{"formula": "SiSn", "sg": "Fm-3m", "xc": "SevenNet-0 (machine-learned potential)", "relative energy E_rel (reference: Cm structure) [meV atom⁻¹]": 174.2}
{"formula": "PbS2Sn", "sg": "Pmc2_1", "xc": "rev-vdW-DF2", "relative energy E_rel (reference: Cm structure) [meV atom⁻¹]": -9.98}
{"formula": "MgZnO2", "sg": "R-3m", "xc": "rigid-ion Morse (force field)", "relative energy E_rel (reference: Cm structure) [meV atom⁻¹]": -95.40}
{"formula": "wurtzite GeSi", "xc": "LAK", "remark": "doubtful: it includes the strain energy of another functional's geometry", "relative energy E_rel (reference: Cm structure) [meV atom⁻¹]": 31.43}
{"formula": "zinc-blende GeC", "sg": "F-43m", "xc": "DFT (PBEsol)", "remark": "doubtful: it includes the strain energy of another functional's geometry", "relative energy E_rel (reference: Cm structure) [meV atom⁻¹]": -304.9}
{"formula": "Cd4SeTe3", "sg": "Pmm2", "xc": "r2SCAN meta-GGA", "relative energy E_rel (reference: Cm structure) [meV atom⁻¹]": -5.45}
{"formula": "AlInSb2", "sg": "R3m", "xc": "PET-MAD-S 1.6 (machine-learned potential)", "relative energy E_rel (reference: Cm structure) [meV atom⁻¹]": -232.8}
{"formula": "CuAu-ordered InGaSb2", "sg": "P-4m2", "xc": "PET-MAD-S 1.6 (machine-learned potential)", "relative energy E_rel (reference: Cm structure) [meV atom⁻¹]": -228.4}
{"formula": "2H-SiC", "sg": "P63mc", "case": "started as wurtzite", "xc": "r2SCAN meta-GGA", "relative energy E_rel (reference: Cm structure) [meV atom⁻¹]": -709.1}
{"formula": "CuAu-ordered AlGaN2", "xc": "DFT (PBEsol)", "relative energy E_rel (reference: Cm structure) [meV atom⁻¹]": 10.07}
{"formula": "LiNbO3-type ZnSnO3", "sg": "R3c", "xc": "rigid-ion Morse (force field)", "relative energy E_rel (reference: Cm structure) [meV atom⁻¹]": -259.1}
{"formula": "kawazulite (Bi2SeTe2)", "xc": "PET-OMat-S (machine-learned potential)", "remark": "doubtful: it includes the strain energy of another functional's geometry", "relative energy E_rel (reference: Cm structure) [meV atom⁻¹]": -113.5}
{"formula": "AlInN2", "sg": "I-42d", "xc": "DFT (PBEsol)", "relative energy E_rel (reference: Cm structure) [meV atom⁻¹]": -60.42}
{"formula": "AsIn2P", "sg": "P-4m2", "xc": "PBE+D3", "relative energy E_rel (reference: Cm structure) [meV atom⁻¹]": 1.56}
{"formula": "orthorhombic LaO3Y", "sg": "Pnma", "case": "started as Pnma", "xc": "DFT-LDA", "remark": "doubtful: it includes the strain energy of another functional's geometry", "relative energy E_rel (reference: Cm structure) [meV atom⁻¹]": -25.33}
{"formula": "CdMgTe2", "sg": "R3m", "xc": "r²SCAN+rVV10", "relative energy E_rel (reference: Cm structure) [meV atom⁻¹]": -2.24}